Q: What does DFT (r2SCAN) give for the (110) surface of Ba5Zn4Ga (space group P4/mmm) (11.3 Å film)?
A: The mean NN distance is 3.344 angstrom, the film thickness t from the outermost nuclear positions is 8.828 angstrom and the minimum interatomic distance is 3.322 angstrom.

Q: What does HISS give for bismuth-site tin (Sn_Bi) in monoclinic Y4GeBiSe2 (space group No. 10) (1 in 4)?
A: The D(E) averaged from about 0.4 eV below to about 0.4 eV above E_F is 0.201 states/eV per atom.

Task: estimate the HSE12s result for hexagonal Mn2Ge (space group No. 194).
Answer: D(E) averaged from about 0.4 eV below to about 0.4 eV above E_F 0.388 states/eV per atom, spin polarization near the Fermi level -44.23 % and largest local spin magnetic moment μ_spin 3.731 μ_B

Task: estimate the vdW-DF result for tetragonal Ir2Hf2La (space group No. 139).
Answer: theoretical electronic band gap 0.0 eV

Q: What does r²SCAN+D3(BJ)-ATM give for LaAgOSe (space group P4/nmm)?
A: The hole eff. mass (directional harmonic avg.) is 0.528 m0.

Q: What does optB86b-vdW give for a neutral cobalt vacancy defect (v_Co) (site 3 of 3) in tetragonal Co3FeY2Si4 (space group No. 115) (40-atom cell)?
A: The D(E) averaged from about 0.4 eV below to about 0.4 eV above E_F is 0.604 states/eV per atom.

Task: estimate the DFT (r2SCAN) result for orthorhombic Sn2TlBr5 (space group No. 69).
Answer: theoretical widest band gap in the vicinity of the Fermi level 2.602 eV and theoretical highest occupied to lowest unoccupied eigenvalue gap 2.602 eV

Q: What does DFT (r2SCAN) give for tetragonal PtFe3 (space group No. 139)?
A: The heat of formation is -0.2 eV/atom.

Task: estimate the DFT-PBEsol result for orthorhombic TaW2Nb (space group No. 71).
Answer: elastic Debye temperature θ_D 295.0 K

Task: estimate the ωB97X result for cubic Pt4LuY3Li4Ge4 (space group No. 215) (remark: doubtful: it includes the strain energy of another functional's geometry).
Answer: mixing energy relative to LiLuPtGe and LiYPtGe in the F-43m structure 0.491 meV/atom

Q: What does DFT (r2SCAN) give for a (100) film of RhY2Si2 (about 13 Å thick (on the ordered crystal's own axes), with Sc for the outermost Y)?
A: The vacuum work function is 3.8 eV.

Task: estimate the optB88-vdW result for substitutional Bi on the Ir site (site 1 of 2) in Ir₂Si (space group Pnma, #62) (sublattice concentration 1/16) (remark: doubtful: it includes the strain energy of another functional's geometry).
Answer: energy of substitution 3.6 eV

Task: estimate the DFT-PBEsol result for tetragonal Al2SiSe(110) surface (space group No. 122) (8.0 Å film).
Answer: γ_surf 0.7 J/m^2

Task: estimate the DFT-PBEsol result for cubic Mo5Ta7W4 (space group No. 215).
Answer: D(E) averaged from about 0.4 eV below to about 0.4 eV above E_F 0.627 states/eV per atom and mixing energy relative to WMo3 and WTa3 in the Fm-3m structure -116.7 meV/atom

Task: estimate the PET-OMat-S (machine-learned potential) result for a neutral S vacancy (site 4 of 5) in TiMo3S5Se3 (space group Cm) (24-atom cell, from the pure elements) (remark: doubtful: it includes the strain energy of another functional's geometry).
Answer: ΔE_f 3.1 eV

Q: What does HISS+SOC give for monoclinic PbGe2F6(010) surface (space group No. 12) (13.9 Å film)?
A: The theoretical smallest direct gap is 4.614 eV.

Q: What does DFT-PBEsol give for tetragonal ZnHgMg2S4(100) surface (space group No. 121) (14.2 Å film)?
A: The VBM depth below vacuum is 5.9 eV.

Q: What does r²SCAN+SOC give for hR24-WB3(10-10) surface (4.5 Å film)?
A: The γ_surf is 3.6 J/m^2.

Q: What does MACE-MPA-0 (machine-learned potential) give for a neutral nickel vacancy defect (v_Ni) in trigonal Ni6YGe6 (space group No. 162) (39-atom cell, from the pure elements)?
A: The ΔE_f is 0.8 eV.

Q: What does DFT-PBEsol give for cubic CoRhHfSc (space group No. 216)?
A: The average volume per atom is 16 Å³/atom.

Task: estimate the GAM result for rhombohedral Y3N2(11-20) surface (space group No. 166) (6.9 Å film).
Answer: vacuum work function 2.9 eV

Q: What does SevenNet-0 (machine-learned potential) give for a neutral iron vacancy defect (v_Fe) (site 2 of 4) in cubic Fe15Mn (space group No. 221) (32-atom cell, Fe-rich)?
A: The ΔE_f is 1.4 eV.

Task: estimate the DFT-PBEsol result for the (110) surface of RuIrO4 (space group I41md) (6.7 Å film).
Answer: vacuum work function 5.8 eV

Q: What does hybrid DFT (HSE06) give for a (110) film of InNiY2 (about 7 Å thick (on the ordered crystal's own axes))?
A: The theoretical electronic band gap is 0.0 eV.

Task: estimate the DFT (r2SCAN) result for calcium-site rhodium (Rh_Ca) in scheelite-type MoCaO4 (1 in 8).
Answer: net spin magnetization integrated over the cell 3 μ_B and largest local spin magnetic moment μ_spin 2.363 μ_B

Q: What does DFT (r2SCAN) give for tetragonal Li2O(100) surface (space group No. 136) (10.7 Å film)?
A: The γ_surf is 0.9 J/m^2.

Task: estimate the optB88-vdW result for a neutral titanium-on-platinum antisite defect (Ti_Pt) (site 1 of 2) in trigonal Pt2SnTiSe8 (space group No. 156) (36-atom cell, from the pure elements) (remark: doubtful: it includes the strain energy of another functional's geometry).
Answer: ΔE_f -1.9 eV

Q: What does DFT (LDA) give for orthorhombic SnCa2Te3(100) surface (space group No. 71) (8.9 Å film) (remark: doubtful: it includes the strain energy of another functional's geometry)?
A: The γ_surf is 0.5 J/m^2.

Task: estimate the DFT-PBEsol result for trigonal Hg2Cd2SSe3(11-20) surface (space group No. 156) (8.6 Å film).
Answer: VBM depth below vacuum 5.7 eV

Q: What does hybrid DFT (HSE06) give for Se substituting for O (site 1 of 2) in SiO2 (space group Ibam) (2.08% Se)?
A: The cell parameter a is 5.134 angstrom, the cell length b is 10.96 angstrom, the c is 8.955 angstrom, the average distance from the dopant site to its 2 nearest neighbors is 2.207 angstrom and the ΔV_atom/V_atom is 2.815 %.

Task: estimate the MACE-MPA-0 (machine-learned potential) result for VCo3Ni4 (space group I4/mmm).
Answer: C44 144.3 GPa, Poisson's ratio (Voigt–Reuss–Hill average) 0.278, v_L (polycrystal) 6.743 km/s, aggregate shear-wave velocity V_S 3.740 km/s and elastic Debye temperature θ_D 555.7 K

Task: estimate the r²SCAN+SOC result for tetragonal La4CaN4(101) surface (space group No. 87) (8.9 Å film).
Answer: vacuum work function 2.5 eV